Calculated properties

At the ωB97X-D3(BJ) level, the reactant complex of the gas-phase abstraction AlF3 + CH3 → AlF2 + CH3F (doublet) shows a Al-F distance (bond that the reaction breaks) of 1.65 Å, a Al-F Mayer bond order (bond that the reaction breaks) of 1.10, a C-F distance (bond that the reaction forms) of 3.02 Å and a C-F Mayer bond order (bond that the reaction forms) of 0.00.
According to r2SCAN+rVV10, the etch step *NH2 + *NH → *N + NH3(g) (NH3 forming from NH2 and a neighbouring NH; once the site has reacted with 3 HCl) on bare β-Si3N4(0001) (1.50 nm² cell) (remark: the surface is metastable, as it has a lower form) has a Bader charge of the reacting H atom at the transition state of 0.49 e.
According to ωB97M-V//ωB97X-D3(BJ), gaseous Al(OAc)2 (name: bis(acetato)aluminium) has a change in the cation's energy on relaxing from the neutral's geometry of -1.63 eV and a change in the anion's energy on relaxing from the neutral's geometry (the anion is rearranged) of -0.91 eV.
At the transition-state theory on HSE06-D3(BJ)//r2SCAN+rVV10 level, the reaction Sn (second layer) + Si (top layer) → Sn (top layer) + Si (second layer) (direct exchange between the top two layers; the two bonded atoms swap places directly, with no adatom or vacancy to help) on clean Si(001)-2x1 with its in-plane lattice constant changed by +3.0% (2.51 nm² cell) (remark: not checked against measurements) shows a log10 of the rate constant of crossing the barrier in s⁻¹ (400 °C) of 2.2, a log10 of the rate constant of crossing the barrier in s⁻¹ (600 °C) of 4.8, a log10 of the rate constant of crossing the barrier in s⁻¹ (800 °C) of 6.4 and a log10 of the rate constant of crossing the barrier in s⁻¹ (1000 °C) of 7.4.
At the DFT (r2SCAN) level, a free-standing 1.7 nm thick (001) film of TiSi2 in Fddd (with a the shortest axis and c the longest, 8 atomic layers, with 5.1 N atoms/nm² adsorbed in an ordered layer on the top face) (remark: magnetic here, unlike the bulk, perhaps spuriously; functionals differ widely on its moments) shows a density of states at the Fermi level (per atom of the conductor) of 0.374 states/(eV atom).
According to B2GP-PLYP-D3(BJ)//ωB97X-D3(BJ), the gas-phase DEA reaction ClNO + e⁻ → NCl + O⁻ (remark: not checked against measurements) has a thermochemical threshold energy at 0 K of 3.82 eV.
At the HSE06-D3(BJ)//r2SCAN+rVV10 level, the reaction O-H* + MoOF4 → O-MoF4(OH)* on a-Ta2O5 (4.7 OH/nm²) (1.27 nm² cell) (remark: r2SCAN+rVV10 missed its lab check on barriers; a lower path may exist; a proton moves first, over the path's highest saddle; one patch of a glass that a learned potential made; the slab has a lower form) shows a transition-state energy of a proton's move on adsorption (relative to the separated reactants) of -1.08 eV.
At the DFT (r2SCAN) level, Bi on Si's site in α-quartz SiO2 in P3221 (net spin 1 μB at charge 0 and 0 μB at charge -1) (remark: such energies were too low in their lab check) shows a vertical emission energy if radiative (electron capture at charge 0) of 2.92 eV, a vertical photoionization energy (electron release from charge -1) of 5.38 eV, a vertical emission energy if radiative (hole capture at charge -1) of 1.23 eV and a vertical photoionization energy (hole release from charge 0) of 3.69 eV.
According to r2SCAN+rVV10, MeSH adsorbed on Ir(111), with a quarter layer of O in fcc hollows (2×2) (coverage 0.98 per nm², intact) (remark: not checked against measurements) has an adsorption energy (negative if bound) of -1.81 eV.
According to r2SCAN on r2SCAN+rVV10 geometries, an O atom (bonded to H and O; donating an H bond to N) of intact adsorbed H2O2 on bare AlN (10-10) substrate (coverage 1.08 per nm²) (remark: at best metastable, as a reacted form is lower) has a Bader charge of O (ground state) of -0.58 e.
At the HSE06 on r2SCAN+rVV10 geometries level, ZrO2:Ge (Pca2₁, Ge on 6.25% of cation sites) ((001) film at 0% biaxial strain, one quasi-random Zr30Ge2O64 cell, lowest unconstrained path found for polarization reversal in 32 formula units) (remark: not checked against measurements) shows a switching barrier of 5.7 meV per formula unit.
At the ωB97M-V//PBE0-D3(BJ) level, the gas-phase reaction Ru(cod)(CO)3 → Ru(CO)3 + cod (cod: 1,5-cyclooctadiene) (remark: not checked against measurements) shows a reaction enthalpy at 298 K of 243.1 kJ/mol.